DFT results

B1 LiF (100) on hexagonal MoS2 (0001) was studied in r²SCAN+rVV10, where its ideal work of separation (W_sep) equals 0.309 J m-2, its smallest cross-interface atomic separation equals 2.95 angstrom and its interface dipole (ID) equals -0.104 eV.

Within r²SCAN+rVV10, cubic ZnTe (110) on orthorhombic BaCeO3 (001) is found to have an ideal work of separation (W_sep) of 1.09 J m-2, a smallest cross-interface atomic separation of 1.93 angstrom and an interface dipole (ID) of 1.59 eV.

rhombohedral CuGaO2 (01-12) on tetragonal AlInAs2 (001) [zincblende (100)] was studied in r²SCAN+rVV10, where its ideal work of separation (W_sep) equals 0.743 J m-2, its smallest cross-interface atomic separation equals 2.20 angstrom and its interface dipole (ID) equals 0.130 eV.

bilayer LiAlP2S6 was studied in r²SCAN+rVV10 (remark: this method failed a lab check: work of separation), where its work of adhesion (Wad) equals 0.215 J m-2.

trigonal MgBr2 (0001) on trigonal Ho2O2Se (0001) was studied in r²SCAN+rVV10, where its ideal work of separation (W_sep) equals 0.349 J m-2, its smallest cross-interface atomic separation equals 3.37 angstrom and its interface dipole (ID) equals -0.570 eV.

Within r²SCAN+rVV10, hexagonal BN (0001) on monoclinic MnPS3 (001), fit 2 is found to have an ideal work of separation (W_sep) of 0.289 J m-2, a smallest cross-interface atomic separation of 3.25 angstrom and an interface dipole (ID) of -0.0989 eV.

Within r²SCAN+rVV10, Fm-3m MgS(100) on Ia-3 In2O3(100) is found to have an ideal work of separation (W_sep) of 0.928 J m-2, a smallest cross-interface atomic separation of 1.89 angstrom and an interface dipole (ID) of -1.49 eV.

H-phase Ti2AlN (0001) on tetragonal BaNb7O9 (001) was studied in r²SCAN+rVV10, where its ideal work of separation (W_sep) equals 2.36 J m-2, its smallest cross-interface atomic separation equals 2.06 angstrom and its CPD equals 1.87 eV.

Within r²SCAN+rVV10, cubic AgBr (100) on cubic CdS (100) is found to have an ideal work of separation (W_sep) of 0.842 J m-2, a smallest cross-interface atomic separation of 2.61 angstrom and an interface dipole (ID) of -0.00754 eV.

Within r²SCAN+rVV10, cubic perovskite RbCaF3 (110) on chalcopyrite AgAlTe2 (110) is found to have an ideal work of separation (W_sep) of 0.816 J m-2, a smallest cross-interface atomic separation of 1.76 angstrom and an interface dipole (ID) of -0.984 eV.

Within r²SCAN+rVV10, the fluorite-type CaF2 (110)/V (110) interface (remark: this method failed a lab check: a work of adhesion's change between two substrates) is found to have a separation work of 0.760 J m-2, a metal–substrate work of adhesion Wa (not exceeding 2σ_metal) of 0.756 J m-2 and a contact angle of 138 °.

antifluorite Na2Te (111) on trigonal MgBe2N2 (0001) was studied in r²SCAN+rVV10, where its ideal work of separation (W_sep) equals 0.357 J m-2, its smallest cross-interface atomic separation equals 2.71 angstrom and its interface dipole (ID) equals -0.168 eV.

NaCl-type LiI (111) on orthorhombic MgB4 (100) was studied in r²SCAN+rVV10, where its ideal work of separation (W_sep) equals 0.606 J m-2, its smallest cross-interface atomic separation equals 2.33 angstrom and its interface dipole (ID) equals -0.176 eV.

Within r²SCAN+rVV10, the Ti-terminated 312 MAX-type Ti3SiC2 (0001)/Au (001) interface is found to have a separation work of 4.25 J m-2, a metal–substrate work of adhesion Wa (not exceeding 2σ_metal) of 2.79 J m-2, a contact angle of 0 ° and an interface spacing of 2.09 angstrom.

rhombohedral LaAlO3 (11-20) on wolframite-type InNbO4 (110) was studied in r²SCAN+rVV10, where its ideal work of separation (W_sep) equals 1.99 J m-2, its smallest cross-interface atomic separation equals 1.92 angstrom and its interface dipole (ID) equals 0.275 eV.

Within r²SCAN+rVV10, hexagonal Mg (0001) on rhombohedral LiPb (11-20), fit 3 is found to have an ideal work of separation (W_sep) of 1.08 J m-2, a smallest cross-interface atomic separation of 2.88 angstrom and a CPD of -0.0160 eV.

Within r²SCAN+rVV10, body-centered cubic Mo (111) on monoclinic PbTi3O7 (001) (remark: this method failed a lab check: work of separation) is found to have an ideal work of separation (W_sep) of 2.05 J m-2.

hexagonal PtSb (10-10) on cubic Li2Se (111) was studied in r²SCAN+rVV10 (remark: this method failed a lab check: work of separation), where its ideal work of separation (W_sep) equals 0.345 J m-2.

Rh(001) on ThO2(110) (fluorite structure) was studied in r²SCAN+rVV10 (remark: this method failed a lab check: a work of adhesion's change between two substrates), where its separation work equals 1.78 J m-2, its metal–substrate work of adhesion Wa (not exceeding 2σ_metal) equals 1.78 J m-2 and its contact angle equals 115 °.

Within r²SCAN+rVV10, face-centered cubic Pt (100) on tetragonal BaTiO3 (100) (remark: this method failed a lab check: work of separation) is found to have an ideal work of separation (W_sep) of 2.09 J m-2.

P63/mmc BN(0001) on F-43m GaSb(110) was studied in r²SCAN+rVV10, where its ideal work of separation (W_sep) equals 0.226 J m-2, its smallest cross-interface atomic separation equals 3.55 angstrom and its interface dipole (ID) equals -0.209 eV.

Within r²SCAN+rVV10, tetragonal Ba2PbO4 (110) on cubic CdTe (110) is found to have an ideal work of separation (W_sep) of 0.594 J m-2, a smallest cross-interface atomic separation of 2.19 angstrom and an interface dipole (ID) of -0.672 eV.

3C-Ag (111) on fcc Cu (110), fit 3 was studied in r²SCAN+rVV10, where its ideal work of separation (W_sep) equals 2.68 J m-2, its smallest cross-interface atomic separation equals 2.55 angstrom and its CPD equals -0.0533 eV.

Within r²SCAN+rVV10, Fm-3m LiH(100) on Fm-3m KI(110) is found to have an ideal work of separation (W_sep) of 0.225 J m-2, a smallest cross-interface atomic separation of 2.89 angstrom and an interface dipole (ID) of 0.142 eV.